Simulation summary

HfSn<sub>2</sub>GeO<sub>8</sub> [Cmm2, no. 35], Hf<sub>Sn</sub><sup>0</sup> (site 2 of 2), calculated in a cell of 24 atoms | HSE06@PBE | calculated largest energy gap near the Fermi level: 4.164 eV | calculated HOMO-LUMO gap: 4.164 eV
ZrCuSi<sub>2</sub> [P4/nmm, no. 129], (100) slab, t<sub>film</sub> = 3.7 Å | AM05 | work function: 4.38 eV
Ga<sub>3</sub>AsSb<sub>2</sub> [Imm2, no. 44], (100) slab, t<sub>film</sub> = 8.6 Å | DFT-HSE06 | CBM depth below vacuum: 3.70 eV
ordered Hf<sub>0.75</sub>Zr<sub>0.25</sub>O<sub>2</sub> [Amm2, no. 38], Zr<sub>Hf</sub><sup>0</sup> (site 2 of 2), calculated in a cell of 24 atoms | DFT-PBE | mean outward relaxation of the nearest neighbours around the defect: 0.018 Å | largest displacement of a host atom: 0.019 Å
Pb5S4Se [C2/m] | DFT-PBE | cell parameter a: 14.16 Å | unit-cell parameter b: 4.271 Å | lattice parameter c: 10.47 Å | ρ: 7.489 g/cm³ | mean nearest-neighbor separation: 3.000 Å | lattice parameter β (conventional cell): 119.5 deg
ordered Hf<sub>0.5</sub>Zr<sub>0.5</sub>O<sub>2</sub> [Pban, no. 50], Y<sub>Hf</sub>, sublattice concentration 1/4 | DFT (LDA) (remark: doubtful: the moment doesn't fit the electron count, so bands are partly filled on this k-mesh) | calculated largest energy gap near the Fermi level: 4.061 eV | calculated HOMO-LUMO gap: 0.000 eV
ZnBi [Pbca, no. 61], (001) slab, t<sub>film</sub> = 4.1 Å | DFT-r2SCAN | ionisation energy: 4.14 eV
Hf<sub>3</sub>ZrSe<sub>6</sub>S<sub>2</sub>, nanosheet | DFT-r2SCAN | mean nearest-neighbor separation: 2.618 Å | z<sub>max</sub> − z<sub>min</sub> of the atomic positions: 3.231 Å | cell parameter a: 3.746 Å | unit-cell parameter b: 12.96 Å | mean interatomic distance between sulfur and its 3 nearest neighbouring atoms: 2.541 Å | mean interatomic distance between selenium and its 3 nearest neighbouring atoms: 2.679 Å
InSn [P4/mmm, no. 123] | DFT-PBEsol (remark: doubtful: the cell and its end members may not have kept one structure) | ΔH<sub>mix</sub> from the I4/mmm end members In and Sn: 6.004 meV/atom
Lu<sub>2</sub>TaNbO<sub>8</sub> [P2, no. 3], Br<sub>O</sub> (site 1 of 4), sublattice concentration 1/16 | r²SCAN+rVV10 | total spin moment m<sub>s</sub> of the cell: 1 μB | largest local spin magnetic moment μ<sub>spin</sub>: 0.379 μB
NbW<sub>3</sub>Te<sub>3</sub>SSe<sub>4</sub>, nanosheet | DFT (LDA) (remark: doubtful) | work function: 5.24 eV
chromium silicon telluride [R-3, no. 148], nanosheet, thickness of 2 layers | DFT-PBE | ionisation energy: 5.06 eV